Computed values

We ran PBEsol on monoclinic Mg3Cu6AlGa2 in C2/m and found that its mean separation ⟨d⟩ between gallium and its 12 closest neighbors is 2.724 Å and its mean separation ⟨d⟩ between aluminum and its 12 closest neighbors is 2.734 Å.